First-principles data

Task: estimate the r²SCAN result for the 10 non-hydroxyl O atoms (those within 4 Å of the defect) at interstitial H (charge +1; as a hydroxyl; nearest metals Ga at 2.4 Å, Ga at 2.5 Å, Zn at 2.9 Å, Zn at 3.1 Å and Ga at 3.2 Å) in amorphous InGaZnO4 of low density (5.24 g/cm³) (remark: not checked against measurements; a learned potential made the glass; without the cell's charged background, about 0.2 eV higher per unit of positive charge).
Answer: mean initial-state O 1s binding-energy shift (relative to the same atoms without the defect) 0.06 eV